TiMo(110) surface (space group Pm-3m), 11.1 Å thick layer | DFT-PBEsol | D(E) averaged from about 0.2 eV below to about 0.2 eV above EF: 1.358 states/eV per atom
B20-type manganese monogermanide(001) surface, 9.5 Å thick layer | DFT (LDA) | D(E) averaged from about 0.2 eV below to about 0.2 eV above EF: 0.823 states/eV per atom | spin polarisation near the Fermi level: 3.40 % | largest atomic spin magnetic moment: 2.814 Bohr magnetons
Sn2HgAu9(100) surface (space group C2), 13.1 Å thick layer | DFT-r2SCAN | D(E) averaged from about 0.2 eV below to about 0.2 eV above EF: 0.274 states/eV per atom
Hf2Si (space group I4/mcm), (101) surface, 10.0 Å film | SCAN | D(E) averaged from about 0.2 eV below to about 0.2 eV above EF: 0.555 states/eV per atom
Ta2HfC3(10-10) surface (space group P-3m1), 8.3 Å thick layer | DFT-PBE | D(E) averaged from about 0.2 eV below to about 0.2 eV above EF: 0.345 states/eV per atom
Ti2TaAl3 (space group Pmmm) | RPBE | D(E) averaged from about 0.2 eV below to about 0.2 eV above EF: 0.628 states/eV per atom
AgCa(010) surface (space group Cmcm), 11.4 Å thick layer | DFT-PBE (remark: doubtful) | D(E) averaged from about 0.2 eV below to about 0.2 eV above EF: 0.723 states/eV per atom
Pd2GeSi (space group P21), (100) surface, 4.9 Å film | DFT-PBEsol | D(E) averaged from about 0.2 eV below to about 0.2 eV above EF: 0.254 states/eV per atom
orthorhombic NiGe (space group Pnma), (100) surface, 5.4 Å film | DFT-r2SCAN | D(E) averaged from about 0.2 eV below to about 0.2 eV above EF: 0.622 states/eV per atom
NbTi2N3(001) surface (space group I4/mmm), 6.4 Å thick layer | r2SCAN+rVV10 | D(E) averaged from about 0.2 eV below to about 0.2 eV above EF: 0.331 states/eV per atom
PbSr(010) surface (space group Cmcm), 18.6 Å thick layer | PW91 | D(E) averaged from about 0.2 eV below to about 0.2 eV above EF: 0.434 states/eV per atom
AlZnMn2(110) surface (space group P4/mmm), 5.8 Å thick layer | DFT-PBEsol | D(E) averaged from about 0.2 eV below to about 0.2 eV above EF: 0.815 states/eV per atom | spin polarisation near the Fermi level: -32.44 % | largest atomic spin magnetic moment: 3.093 Bohr magnetons
NiAs-type nickel antimonide(10-10) surface, 13.6 Å thick layer | DFT (LDA) | D(E) averaged from about 0.2 eV below to about 0.2 eV above EF: 0.600 states/eV per atom
ZrYCl2 (space group R3m), atomically thin sheet, 1L | DFT (LDA) | D(E) averaged from about 0.2 eV below to about 0.2 eV above EF: 0.947 states/eV per atom
delta′-niobium nitride(10-10) surface (space group P63/mmc), 10.2 Å thick layer | r2SCAN+rVV10 | D(E) averaged from about 0.2 eV below to about 0.2 eV above EF: 0.397 states/eV per atom
α-Zr (space group P63/mmc), (10-10) surface, 11.0 Å film | RPBE | D(E) averaged from about 0.2 eV below to about 0.2 eV above EF: 1.355 states/eV per atom
bcc potassium(110) surface, 7.5 Å thick layer | DFT-r2SCAN | D(E) averaged from about 0.2 eV below to about 0.2 eV above EF: 0.839 states/eV per atom
TiZrSi4 (space group F222) | optB88-vdW | D(E) averaged from about 0.2 eV below to about 0.2 eV above EF: 0.364 states/eV per atom
NbS2 (niobium disulfide) (space group P-3m1) | PBE+D2 | D(E) averaged from about 0.2 eV below to about 0.2 eV above EF: 0.535 states/eV per atom | ⟨vF⟩: 4.894 10⁵ m/s
TiSi (titanium monosilicide), slab cut parallel to the (100) plane, thickness ≈ 7 Å, Hf substituted for the outermost Ti | DFT-PBE | D(E) averaged from about 0.2 eV below to about 0.2 eV above EF: 0.567 states/eV per atom
Co2CSe(100) surface (space group Pmn21), 7.0 Å thick layer | PW91 | D(E) averaged from about 0.2 eV below to about 0.2 eV above EF: 0.563 states/eV per atom
NbTa2Si6, slab cut parallel to the (001) plane, ~13 Å thick ({0001} of the parent hexagonal lattice), outermost Ta replaced by Mo | DFT-PBEsol | D(E) averaged from about 0.2 eV below to about 0.2 eV above EF: 0.480 states/eV per atom
CuTi(11-20) surface (space group P-6m2), 5.3 Å thick layer | DFT-PBEsol | D(E) averaged from about 0.2 eV below to about 0.2 eV above EF: 1.300 states/eV per atom
epsilon-SnCu3(100) surface (space group Pmmn), 4.3 Å thick layer | r2SCAN+rVV10 | D(E) averaged from about 0.2 eV below to about 0.2 eV above EF: 0.487 states/eV per atom
BaCuRuAs2 (space group I-4m2), (100) surface, 6.2 Å film | DFT-PBE | D(E) averaged from about 0.2 eV below to about 0.2 eV above EF: 0.429 states/eV per atom
B20 BeAu(001) surface, 7.0 Å thick layer | DFT (LDA) | D(E) averaged from about 0.2 eV below to about 0.2 eV above EF: 0.311 states/eV per atom
C40 vanadium disilicide(0001) surface, 4.2 Å thick layer | DFT-r2SCAN | D(E) averaged from about 0.2 eV below to about 0.2 eV above EF: 0.725 states/eV per atom
bcc indium | DFT-r2SCAN | D(E) averaged from about 0.2 eV below to about 0.2 eV above EF: 0.456 states/eV per atom | ⟨vF⟩: 15.35 10⁵ m/s
Al3Cu2, slab cut parallel to the (010) plane, ~9 Å slab cut parallel to the {331} planes of the cubic parent structure | DFT-PBE | D(E) averaged from about 0.2 eV below to about 0.2 eV above EF: 0.364 states/eV per atom
Ni2B (dinickel boride) (space group I4/mcm) | vdW-DF2 | D(E) averaged from about 0.2 eV below to about 0.2 eV above EF: 0.609 states/eV per atom
Heusler Ni2MnSn (space group Fm-3m) | RPBE | D(E) averaged from about 0.2 eV below to about 0.2 eV above EF: 0.603 states/eV per atom | ⟨vF⟩: 4.723 10⁵ m/s | spin polarisation near the Fermi level: -25.46 % | largest atomic spin magnetic moment: 3.507 Bohr magnetons
WTa5C6(010) surface (space group Cmmm), 6.7 Å thick layer | DFT-PBE | D(E) averaged from about 0.2 eV below to about 0.2 eV above EF: 0.433 states/eV per atom